Simulation summary

Compound & Case & Theory & Remark & Result \\
\hline
alpha-Al2O3 & germanium-hafnium pair (Ge_Al–Hf_Al), charge -1, spin 1/2, about C3 symmetry, nucleus: Al with 6 O at 1.86 to 1.99 Å, 3.33 Å from the atom with the most spin & HSE06 hybrid DFT & - & e²qQ/h of ²⁷Al 2.49 MHz; η_Q 0.00; ∫(ρ↑ − ρ↓) dV over the atom's Voronoi cell 0.011 electrons; atomic d spin population ρ_d (PAW sphere) 0.001 electrons \\
w-AlN & zirconium-hydrogen pair (Zr_Al–H_i), charge +1, spin 1/2, about Cs symmetry, nucleus: Al with 4 N at 1.88 to 1.90 Å, 3.63 Å from the atom with the most spin & PBEsol on HSE06 geometries & this charge is never the stable one; the sign means little, as η is near 1 & e²qQ/h of ²⁷Al -1.61 MHz \\